First-principles data

Within r2SCAN, a film, in (10-10) orientation, of YZn2Ga (about 7 Å thick (on the ordered crystal's own axes)) is found to have an E_vac − E_F of 3.05 eV.
the (100) RhCu2In surface in I-4m2 (3.9 Å film) was studied in r2SCAN+SOC, where its E_vac − E_F equals 4.36 eV.
the (0001) rhombohedral Ni3Se2 surface (9.5 Å film) was studied in r2SCAN, where its E_vac − E_F equals 5.26 eV.
the (10-11) Mg4YCu2 surface in R-3m (8.1 Å film) was studied in r2SCAN+SOC, where its E_vac − E_F equals 3.67 eV.
the (100) BaRuPF surface in P4/nmm (10.2 Å film) was studied in PBEsol, where its E_vac − E_F equals 3.40 eV.
Within PBEsol, a film, in (101) orientation, of Mg2PdSn2 (about 9 Å thick (on the ordered crystal's own axes), with Zn for the outermost Mg) is found to have an E_vac − E_F of 4.14 eV.
Within PBEsol, a film, in (11-20) orientation, of PtPd2Te6 (about 10 Å thick ({10-10} on the underlying hexagonal axes)) is found to have an E_vac − E_F of 4.90 eV.
Within PBEsol, the (110) surface of Ti2Cr2C3 in C2/m (11.3 Å film) is found to have an E_vac − E_F of 3.04 eV.
The (10-10) surface of NbNi2 in P63/mmc (12.3 Å film) was studied in optB88-vdW, where its E_vac − E_F equals 4.12 eV.
Within PBEsol, the (100) Rb2RuCl5Br surface in I4mm (14.1 Å film) is found to have an E_vac − E_F of 5.81 eV.
Within HSE06, the (100) IrCu surface in C2/m (10.7 Å film) is found to have an E_vac − E_F of 4.95 eV.
Within PBEsol, a film, in (10-10) orientation, of MoVC2 (about 10 Å thick, with B for the outermost C) is found to have an E_vac − E_F of 4.87 eV.
the (100) FePtNi surface in C2 (8.5 Å film) was studied in HSE03, where its E_vac − E_F equals 4.72 eV.
Within PBEsol, a film, in (100) orientation, of LaCoPO (about 10 Å thick, with Nd for the outermost La) is found to have an E_vac − E_F of 3.94 eV.
The (10-10) surface of MgY4Zn2Al in R-3m (7.3 Å film) was studied in HSEsol, where its E_vac − E_F equals 3.37 eV.
Within HSE06, the (100) Sc3FeC4 surface in Immm (5.0 Å film) is found to have an E_vac − E_F of 3.66 eV.